Calculated properties

SevenNet-l3i5 (machine-learned potential) gives CsNa3La2Ru2O12 (space group P-4m2) a formation enthalpy of -1.59 eV atom⁻¹.